DFT results

compound; symmetry; functional; volume per atom [Å3/atom]
Ca2Mg2SiGe; Pmc2_1, #26; GGA-PBEsol; 22.5